Computed values

Ga vacancy near the Al2O3/In0.5Ga0.5As(110) interface, 5.0 Å into the In0.5Ga0.5As from interface 1, the upper (110) face of In0.5Ga0.5As against Al2O3, at a site bonded to 4 As by HISS (remark: one site in one model; includes a wider rearrangement of the stack; the defect moves or rebonds away from this site; not converged with the cell's size; the same calculation in HSE06 missed its lab check) -> thermodynamic charge transition level ε(+1/-3) referenced to the In0.5Ga0.5As valence band maximum 0.56 eV
an In vacancy near the interface of pseudomorphic In0.5Ga0.5As on InP(001), 2.2 Å into the In0.5Ga0.5As from interface 1, at a site bonded to 4 As by HISS (remark: one site in one model; a metastable level in HSE06; a nearby site is lower; a lower state of another sort isn't counted; the same calculation in HSE06 missed its lab check) -> thermodynamic charge transition level ε(-2/-3) referenced to the In0.5Ga0.5As valence band maximum 0.69 eV